{"formula": "Ca2 Ge1 O10 Si3", "sg": "#2", "xc": "r2SCAN+rVV10", "remark": "doubtful", "hole mass (harmonic mean over directions) [m_e]": 2.672}
{"formula": "In2 N5 Sc2 Y1", "sg": "#166", "xc": "GGA-PBEsol", "hole mass (harmonic mean over directions) [m_e]": 0.415, "shear modulus (Hill average) [GPa]": 118.2, "Young's modulus (Hill average) [GPa]": 293.4, "elastic constant C11 [GPa]": 362.6, "elastic constant C12 [GPa]": 109.1}
{"formula": "Ga5 N8 Sc3", "sg": "#156", "xc": "r²SCAN", "hole mass (harmonic mean over directions) [m_e]": 0.687}
{"formula": "In3Al4P4As3", "sg": "R3m", "xc": "GGA-PBEsol", "hole mass (harmonic mean over directions) [m_e]": 0.205}